* a-InGaZnO (In:Ga:Zn = 10:1:1), H atom (of a hydroxyl; nearest O at 0.989 and 1.92 Å; its O has Ga at 1.95 Å (which has 4 O), In at 2.40 Å (6 O), In at 2.58 Å (6 O)) at interstitial H (charge -1; as a hydroxyl; nearest metals Ga at 2.4 Å, In at 2.8 Å, In at 3.0 Å, In at 3.1 Å and In at 3.1 Å): r2SCAN (remark: such values missed their lab check, which had only other elements; a learned potential made the glass; metals trap two of the electrons, and in HSE06 such forms are almost never as stable as charge +1; includes a lasting rearrangement of the glass) quadrupole coupling C_Q of ²H 0.229 MHz, field-gradient asymmetry η 0.10
* (111) SrF2 surface, reaction Sr(CH3)* + F* + CH4(g) → Sr(CH3)2* + HF(g) at a top Sr atom (originally bonded to 7 F), 1.29 nm² slab cell: RPBE//r2SCAN+rVV10 (remark: not checked against measurements) reaction energy of the ligand's uptake 3.25 eV
* amorphous HfO2 surface with an OH density of 6.7 nm⁻², reaction O-H* + WF6 → O-WF5* + HF, lateral cell area 1.19 nm², under 10 Pa of gas: transition-state theory on r2SCAN+rVV10 (remark: this method missed its lab check on sticking probabilities; a higher saddle may lie on the way; a lower path may exist; includes a rearrangement of the surface; one patch of a glass that a learned potential made) Arrhenius activation energy of the reaction from the adsorbed state (250 °C) 1.11 eV, log10 of the prefactor of the reaction from the adsorbed state in s⁻¹ (250 °C) 12.8, log10 of the rate constant of the reaction from the adsorbed state in s⁻¹ (250 °C) 2.0
* hydrogen interstitial defect in amorphous In-Ga-Zn oxide of metal composition In:Ga:Zn = 1:3:2, Δμ = 0 relative to ½H2, EF = CBM, sample 1 with 168 atoms: DD-PBE0 (remark: a learned potential made the glass; the activation energy is too high, to judge by measurements) lowest formation energy plus long-range migration barrier (charge +1) 1.12 eV